rev-vdW-DF2 gives the reaction Si2Cl6* → 2 SiCl3* on Ni/Si-terminated NiSi(111) precovered with 1.9 (EtCp) per nm² (lateral cell area: 1.54 nm²) (remark: this method missed its lab check on clean surfaces' barriers; a lower path, on which other bonds change too, may exist; no saddle, and the path may rise further) an activation energy along the proposed path, from the adsorbed reactant of 1.15 eV and a top of the proposed energy profile, with the gas-phase reactant as the zero of energy of 0.54 eV.

HSE06 on r²SCAN geometries gives an O atom (bonded to 2 Ga and 1 Zn; 3.99 Å from the defect) at an O vacancy with one H 3.6 Å away (charge -1; as H on metal; the missing O was bonded to 1 Ga and 3 Zn; the metals nearest to the vacant site are Zn at 1.2 Å, Ga at 1.6 Å, Zn at 2.4 Å, Ga at 3.0 Å and Ga at 3.5 Å) in amorphous InGaZnO_x (In/Ga/Zn molar ratio 1/3/2) (remark: such values missed their lab check; a learned potential made the glass; metals trap two of the electrons, and in HSE06 such forms are almost never as stable as charge +1) a ¹⁷O QCC (C_Q) of 4.40 MHz.

r²SCAN+rVV10 gives rock salt Al0.75Sc0.25N with As on 4.17% of the anion sites (zero stress, one Al$_{36}$Sc$_{12}$N$_{46}$As$_{2}$ special quasirandom structure (SQS)) (remark: not checked against measurements) an a of 4.234 Å.

DFT-r2SCAN predicts that Mn_Ti at the coincidence-site interface between C54 TiSi$_{2}$(001) and bcc-Ta(110) (interface of 6:15 surface cells with one solute atom in each 1.18 nm², lattices rotated 10.7° relative to each other, Ta strain components 1.6% and 0.2%, shortest cell edge a and longest c) (remark: not checked against measurements; an idealized interface, with no sites tried inside the Ta; the conductor would break within itself first) has an E$_{seg}$^FS, substitutional solute from bulk TiSi$_{2}$ to the TiSi$_{2}$ fracture surface (negative = bound) of -1.05 eV.